MoReSe4 (P-3m1, trigonal) / DFT-PBE / density of states within about 0.4 eV of the Fermi level: 0.466 states/eV per atom
CaF2-type NiSi2, uniaxial [001] strain of -4.5%, laterally clamped / PET-OMAD-S (machine-learned potential) / energy relative to the unstrained cell: 19.69 meV/atom / uniaxial stress, positive in tension: -11.12 GPa
epsilon-Fe2N-type W2C, (10-10)-plane biaxial strain: +2.4% / PET-OMat-S (machine-learned potential) / energy relative to the unstrained cell: 22.73 meV/atom / mean in-plane stress, positive in tension: 11.29 GPa
inverse perovskite Ti3InN, +0.75% [110] uniaxial strain / vdW-DF-cx (remark: without LO-TO splitting) / top optical phonon: 611 cm-1
PdPtSi2 (Pmc2_1, orthorhombic), at the lattice parameters of PdNiSi2 / DFT-PBEsol / density of states within about 0.2 eV of the Fermi level: 0.229 states/eV per atom
Cu2InGaO5 (P6_3/mmc, hexagonal) / SevenNet-l3i5 (machine-learned potential) / lowest optical phonon at the zone centre (negative if imaginary): 36.04 cm⁻¹
CaAu2Se4 (I4_1/a, tetragonal) / DFT (LDA) / computed band gap: 0.24 eV
B2NP (R3m, rhombohedral) / DFT-PBE / bulk modulus: 213 GPa
TaWSe2Te2 (P3m1, trigonal) / DFT-PBE (remark: doubtful: it includes the strain energy of another functional's geometry) / energy of formation: -0.41 eV/atom
Au2BrI (Amm2), -2% biaxial strain in the (010) plane / PBE+D3 / computed band gap: 0.00 eV
zinc-blende ZnSe, at the lattice parameters of MnSe / DFT-PBEsol / computed band gap: 0.88 eV; vs experimental value: unstrained ZnSe (F-43m): band gap = 2.7 eV (bulk)
ordered Ga0.875Al0.125As (P-4m2, tetragonal) / PET-OMat-S (machine-learned potential) (remark: without LO-TO splitting) / top optical phonon: 368 cm-1